Simulation summary

[PBEsol] Ca2La4As3N2 (I4/mmm), neutral antisite La on the Ca sublattice (La(Ca)), 33-atom supercell: density of states within about 0.4 eV of the Fermi level = 0.261 states/eV per atom
[HSE06] (100) Ni5Ge surface (C2/m), thickness t = 7.4 Å: computed band gap = 0.00 eV